crystal  system  theory  remark  C_Q(¹⁷O) [MHz]  η (EFG)
a-InGaZnO<sub>4</sub>  O atom (bonded to 2 In and 2 Ga; 2.72 Å from the defect) at an O vacancy (charge +2; the missing O was bonded to 3 In and 1 Zn; nearest metals In at 2.2 Å, In at 2.4 Å, Zn at 2.5 Å, In at 2.5 Å and Zn at 3.1 Å)  r²SCAN  such values missed their lab check; a learned potential made the glass  2.14  0.65